Computed values

crystal & space group & functional & result \\
\hline
rhombohedral KSr2AtO6 & R-3 & r²SCAN & average K Bader charge 0.84 e; average Sr Bader charge 1.65 e; average At Bader charge 3.31 e; average O Bader charge -1.24 e \\
monoclinic Ba4ScU3O12 & C2/m & r2SCAN+U & average Ba Bader charge 1.57 e; average Sc Bader charge 2.12 e; average U Bader charge 2.59 e; average O Bader charge -1.35 e \\
LaAlF6 & Fm-3m & r²SCAN & average La Bader charge 2.43 e; average Al Bader charge 2.65 e; average F Bader charge -0.85 e \\
Ca2YAl9 & R-3m & r²SCAN & average Ca Bader charge 1.25 e; average Y Bader charge 1.52 e; average Al Bader charge -0.45 e \\
monoclinic LiBH3 & C2/m & r²SCAN & average Li Bader charge 0.91 e; average B Bader charge 1.18 e; average H Bader charge -0.69 e \\
hexagonal ScIrSi & P-62m & r²SCAN & average Sc Bader charge 1.61 e; average Ir Bader charge -1.47 e; average Si Bader charge -0.15 e \\
CoSbTe & P2/m & r²SCAN & average Co Bader charge -0.05 e; average Sb Bader charge 0.12 e; average Te Bader charge -0.07 e \\
monoclinic Ca6PN2Br3 & C2/m & r²SCAN & average Ca Bader charge 1.45 e; average P Bader charge -2.01 e; average N Bader charge -2.05 e; average Br Bader charge -0.86 e \\
CuMnP2S6 & C2 & r2SCAN+rVV10 & average Cu Bader charge 0.71 e; average Mn Bader charge 1.29 e; average P Bader charge 1.34 e; average S Bader charge -0.78 e \\
SrGa2B2O7 & Cmcm & r²SCAN & average Sr Bader charge 1.69 e; average Ga Bader charge 1.97 e; average B Bader charge 2.42 e; average O Bader charge -1.50 e \\
orthorhombic Fe3Ir5 & Cmmm & r²SCAN & average Fe Bader charge 0.82 e; average Ir Bader charge -0.49 e \\
tetragonal CaFe4Ga8 & I4/mmm & r²SCAN & average Ca Bader charge 1.32 e; average Fe Bader charge -0.07 e; average Ga Bader charge -0.13 e \\
tetragonal Fe4Ni15Cu & P4/mmm & r²SCAN & average Fe Bader charge 0.52 e; average Ni Bader charge -0.14 e; average Cu Bader charge 0.03 e \\
cubic Nb6PtAu & Pm-3 & r²SCAN & average Nb Bader charge 0.65 e; average Pt Bader charge -2.06 e; average Au Bader charge -1.83 e \\
monoclinic Er3CoSi3 & C2/m & r²SCAN & average Er Bader charge 1.45 e; average Co Bader charge -0.65 e; average Si Bader charge -1.23 e \\
tetragonal Hf2Co2Sn & P4/mbm & r²SCAN & average Hf Bader charge 1.45 e; average Co Bader charge -1.12 e; average Sn Bader charge -0.66 e \\
triclinic CrHP2O7·7H2O & P-1 & r2SCAN+U+rVV10 & average Cr Bader charge 1.99 e; average H Bader charge 0.65 e; average P Bader charge 3.87 e; average O Bader charge -1.39 e \\
monoclinic CrVS4 & C2 & r2SCAN+rVV10 & average Cr Bader charge 1.38 e; average V Bader charge 1.63 e; average S Bader charge -0.75 e \\
orthorhombic Sr3Pd2Ga2 & Pbcm & r²SCAN & average Sr Bader charge 1.28 e; average Pd Bader charge -1.20 e; average Ga Bader charge -0.73 e \\
tetragonal HfZn2In & P4/mmm & r²SCAN & average Hf Bader charge 1.29 e; average Zn Bader charge -0.44 e; average In Bader charge -0.41 e \\
monoclinic CaAgSn2Te4 & P2/m & r2SCAN+rVV10 & average Ag Bader charge 0.24 e; average Ca Bader charge 1.43 e; average Sn Bader charge 0.76 e; average Te Bader charge -0.80 e \\
tetragonal Ca2Pd4GeSb3 & P-4m2 & r²SCAN & average Ca Bader charge 1.46 e; average Pd Bader charge -0.69 e; average Ge Bader charge 0.01 e; average Sb Bader charge -0.06 e \\
tetragonal ScZrGa6 & P4/mmm & r²SCAN & average Sc Bader charge 1.40 e; average Zr Bader charge 1.29 e; average Ga Bader charge -0.45 e \\
trigonal KCaMoF6 & P-31c & r2SCAN+U & average K Bader charge 0.92 e; average Ca Bader charge 1.69 e; average Mo Bader charge 2.15 e; average F Bader charge -0.79 e \\
trigonal CaNb2O6 (calcium metaniobate) & P-31m & r²SCAN & average Ca Bader charge 1.68 e; average Nb Bader charge 2.87 e; average O Bader charge -1.24 e \\
trigonal GeSiAsP & P3m1 & r2SCAN+rVV10 & average Ge Bader charge 0.23 e; average Si Bader charge 1.49 e; average As Bader charge -0.32 e; average P Bader charge -1.40 e \\
C16H14N4O6 & C2/c & r2SCAN+rVV10 & average C Bader charge 0.54 e; average H Bader charge 0.32 e; average O Bader charge -1.26 e; average N Bader charge -1.37 e \\
rhombohedral Sr2BiBr & R-3m & r2SCAN+rVV10 & average Sr Bader charge 1.44 e; average Bi Bader charge -1.95 e; average Br Bader charge -0.92 e \\
trigonal CaYPt2P2 & P-3m1 & r²SCAN & average Ca Bader charge 1.47 e; average Y Bader charge 1.90 e; average Pt Bader charge -1.03 e; average P Bader charge -0.66 e \\
tetragonal Ti4Ni15Zn & P4/mmm & r²SCAN & average Ti Bader charge 1.45 e; average Ni Bader charge -0.41 e; average Zn Bader charge 0.31 e \\
TaRhIrAl & I-4m2 & r²SCAN & average Ta Bader charge 1.50 e; average Rh Bader charge -1.21 e; average Ir Bader charge -2.15 e; average Al Bader charge 1.86 e \\
monoclinic KI2Br6 & C2/c & r2SCAN+rVV10 & average K Bader charge 0.88 e; average I Bader charge 0.51 e; average Br Bader charge -0.32 e \\